DFT results

| formula | space group | functional | RPA adsorption energy of CO [eV] |
|---|---|---|---|
| (0001)-oriented Zr2AlC MAX phase surface | No. 194 | RPA, on RPBE's structures | -2.49 |
| (10-14)-oriented TiNbC2 surface | No. 166 | RPA, on RPBE's structures | 0.05 |